* BeO in the flat-layer P6_3/mmc-type hexagonal structure (planarity imposed), 41.7% of cation sites occupied by Mg, stress-free, one quasi-random Be28Mg20O48 cell: r2SCAN+rVV10 (remark: the same calculation in HSE06 missed its lab check) calculated band gap (counting any defect levels) 4.91 eV
* (111) CaTiO3/CaHfO3 perovskite SL, 1 and 1 cation planes in turn, stress-free, space group P21/c: HSE06 on r2SCAN+rVV10 geometries (remark: not checked against measurements) calculated band gap 4.68 eV
* cerium-doped HfO2, orthorhombic, space group Pbcn (No. 60), 12.5% cation-site doping, clamped to the polar phase's (111) plane at +2% biaxial strain, in its own lowest orientation, one quasi-random Hf28Ce4O64 cell: HSE06 on r2SCAN+rVV10 geometries (remark: not checked against measurements) calculated band gap (counting any defect levels) 3.88 eV
* zb-AlN:Fe with Fe on 8.33% of cation sites, stress-free, one quasi-random Al44Fe4N48 cell: HSE06 on r2SCAN+rVV10 geometries (remark: this method missed its lab check) calculated band gap (counting any defect levels) 2.45 eV
* layered hexagonal (held flat) AlN with Ga on 16.7% of the cation sites and Gd on 16.7% of the cation sites, stress-free, one quasi-random Al32Ga8Gd8N48 cell: r2SCAN (remark: the same calculation in HSE06 missed its lab check; 4f levels left out) calculated band gap (counting any defect levels) 2.25 eV
* Be/Si co-substituted GaN in the layered hexagonal phase, kept flat, with cation-site fractions of 25% and 25%, respectively, stress-free, one quasi-random Ga24Be12Si12N48 cell: r2SCAN+rVV10 (remark: the same calculation in HSE06 missed its lab check) calculated band gap (counting any defect levels) 1.79 eV
* perovskite BaTiO3 with 2 Y for Ba and 2 Al for Ti in 8 formula units, one quasi-random cell, stress-free, space group Cm: r2SCAN+rVV10 (remark: not checked against measurements) calculated band gap 2.56 eV
* coherent periodic TiO2/GeO2 multilayer in the anatase structure with (100)-oriented layers, 2 and 1 cation planes in turn, stress-free, space group Imma: LDA (remark: not checked against measurements) calculated band gap 2.43 eV
* GaN in the flat-layer P6_3/mmc-type hexagonal structure (planarity imposed), 33.3% of cation sites occupied by Lu, clamped to the wurtzite phase's (0001) plane at +1% biaxial strain, one quasi-random Ga32Lu16N48 cell: HSE06 on r2SCAN+rVV10 geometries (remark: this method missed its lab check) calculated band gap (counting any defect levels) 2.58 eV
* held-flat layered hexagonal Al0.75Sc0.25N with As on the anion site at 8.33% occupancy, stress-free, one quasi-random Al36Sc12N44As4 cell: HSE06 on r2SCAN+rVV10 geometries (remark: this method missed its lab check) calculated band gap (counting any defect levels) 1.90 eV
* antipolar orthorhombic (Pbca) HfO2 with Ca on 6.25% of the cation sites and Nb on 12.5% of the cation sites, stress-free, one quasi-random Hf26Nb4Ca2O64 cell: HSE06 on r2SCAN+rVV10 geometries (remark: not checked against measurements) calculated band gap (counting any defect levels) 4.06 eV
* antipolar orthorhombic (Pbca) HfO2 doped with 12.5 cat.% Gd, charge-compensated by oxygen vacancies on 3.12% of the O sites, clamped to the polar phase's (001) plane at +2% biaxial strain, in its own lowest orientation, one quasi-random Hf28Gd4O62 cell: r2SCAN+rVV10 (remark: not checked against measurements; 4f levels left out) calculated band gap (counting any defect levels) 4.35 eV